DFT results

## HfSn3SSe7 (P3m1), ε_biax = +2.4% in the (0001) plane
rVV10 results
frequency of the lowest Γ-point optical mode (negative values denote imaginary frequencies): 15.04 cm-1

## TaNiCuZn (F-43m)
PBEsol results
frequency of the lowest Γ-point optical mode (negative values denote imaginary frequencies): 164.2 cm-1
electron-phonon mass enhancement parameter λ: 0.307
electron mean free path at 300 K: 5.662 nm

## Sc2ZrRu3Si3 (Amm2)
PET-MAD-S 1.6 (machine-learned potential) results
frequency of the lowest Γ-point optical mode (negative values denote imaginary frequencies): 140.1 cm-1

## Mn2FeZn (P4/mmm)
MACE-MPA-0 (machine-learned potential) results
frequency of the lowest Γ-point optical mode (negative values denote imaginary frequencies): 86.08 cm-1

## Zn2PbO4 (Cmmm)
SevenNet-0 (machine-learned potential) results
frequency of the lowest Γ-point optical mode (negative values denote imaginary frequencies): 65.14 cm-1

## BaSrMo2O8 (Pm), (100) plane strained biaxially by +1.6%, remaining dimensions unchanged
HSE06 results
frequency of the lowest Γ-point optical mode (negative values denote imaginary frequencies): 24.05 cm-1

## Cs2SrSnTe4 (I-42m)
HSE06 results
frequency of the lowest Γ-point optical mode (negative values denote imaginary frequencies): 41.04 cm-1

## Cu3PSe4 (P-43m)
r2SCAN results
frequency of the lowest Γ-point optical mode (negative values denote imaginary frequencies): 58.27 cm-1

## ScAl2N3 (I-4m2), under an applied pressure of 5 GPa
PET-OMAD-S (machine-learned potential) results
frequency of the lowest Γ-point optical mode (negative values denote imaginary frequencies): 208.1 cm-1
mean phonon thermal conductivity κ_ph at a temperature of 300 K: 107.2 W m⁻¹ K⁻¹
κ_lat ⊥ c at 300 K: 132.6 W m⁻¹ K⁻¹
mean κ_lat of the monoisotopic crystal at T = 300 K: 107.3 W m⁻¹ K⁻¹

## Sn4SSeTe2 (Pmm2)
PET-MAD-S 1.6 (machine-learned potential) results
frequency of the lowest Γ-point optical mode (negative values denote imaginary frequencies): -114.0 cm-1

## Au3Ag2 (C2/m), under an applied pressure of 4 GPa
PBEsol results
frequency of the lowest Γ-point optical mode (negative values denote imaginary frequencies): 69.20 cm-1

## ordered Ga0.75Al0.25N (I-42m)
CHGNet 0.3.0 (machine-learned potential) results
frequency of the lowest Γ-point optical mode (negative values denote imaginary frequencies): 155.5 cm-1

## Cs2NaInBr4 (P2/m)
PBEsol results
frequency of the lowest Γ-point optical mode (negative values denote imaginary frequencies): 20.46 cm-1
⟨ε_∞⟩: 3.384
direction-averaged n(0): 1.840

## SrCa2NSb (P4/mmm)
r2SCAN results
frequency of the lowest Γ-point optical mode (negative values denote imaginary frequencies): 76.07 cm-1

## W3S8O (Cmmm)
HSE06 results
frequency of the lowest Γ-point optical mode (negative values denote imaginary frequencies): -538.0 cm-1

## ZrV2Al2 (P4/mbm)
HSE06 results
frequency of the lowest Γ-point optical mode (negative values denote imaginary frequencies): 90.56 cm-1

## BaTe3 (Cmcm)
LDA results
frequency of the lowest Γ-point optical mode (negative values denote imaginary frequencies): 21.45 cm-1

## TiV5 (C2/m)
PBEsol results
frequency of the lowest Γ-point optical mode (negative values denote imaginary frequencies): 134.3 cm-1

## CuAlSe2 (Pm), at 0.5 GPa
rVV10 results
frequency of the lowest Γ-point optical mode (negative values denote imaginary frequencies): 18.51 cm-1

## PdAuIn2 (P4/mmm), under an applied pressure of 10 GPa
MACE-MPA-0 (machine-learned potential) results
frequency of the lowest Γ-point optical mode (negative values denote imaginary frequencies): 70.07 cm-1

## PbAl2Si2O8 (P-3)
HSE06 results
frequency of the lowest Γ-point optical mode (negative values denote imaginary frequencies): 57.49 cm-1

## Nb2Ru3Sn2 (R3m)
r2SCAN results
frequency of the lowest Γ-point optical mode (negative values denote imaginary frequencies): 117.5 cm-1

## HgCdSSe (Pmm2)
PET-OMAD-S (machine-learned potential) results
frequency of the lowest Γ-point optical mode (negative values denote imaginary frequencies): 26.38 cm-1

## InAl3PSb3 (R3m), [11-20] axis strained uniaxially by -3%
PET-OMAD-S+D3(BJ) (machine-learned potential) results
frequency of the lowest Γ-point optical mode (negative values denote imaginary frequencies): 35.55 cm-1

## CuAlGaS3Br (Cm), under +1.5% shear between [001] and [010]
r2SCAN results
frequency of the lowest Γ-point optical mode (negative values denote imaginary frequencies): 54.30 cm-1
⟨ε_∞⟩: 5.379
direction-averaged n(0): 2.319

## ScV5 (Cmmm)
PBEsol results
frequency of the lowest Γ-point optical mode (negative values denote imaginary frequencies): 126.6 cm-1

## ordered ZnS0.5Se0.5 (P-4m2)
r2SCAN results
frequency of the lowest Γ-point optical mode (negative values denote imaginary frequencies): 64.23 cm-1
⟨ε_∞⟩: 5.916
direction-averaged n(0): 2.432
Δn (n_e − n_o): -0.006

## Sn4Ge7Si (P3m1)
GFN1-xTB (tight binding) results
frequency of the lowest Γ-point optical mode (negative values denote imaginary frequencies): 17.56 cm-1

## Pt4Au (I4/m)
HSE06 results
remark: doubtful: it relaxed to a cell whose proportions differ from the given one's by over 8%
frequency of the lowest Γ-point optical mode (negative values denote imaginary frequencies): 84.70 cm-1

## SmIr2Sn2 (I4/mmm)
r2SCAN results
frequency of the lowest Γ-point optical mode (negative values denote imaginary frequencies): 68.38 cm-1

## CsCl-type RuSi, [111] axis strained uniaxially by -1.2%
PBEsol results
frequency of the lowest Γ-point optical mode (negative values denote imaginary frequencies): 228.7 cm-1

## Ga2AlNAs2 (P3m1)
HSE06 results
frequency of the lowest Γ-point optical mode (negative values denote imaginary frequencies): 62.77 cm-1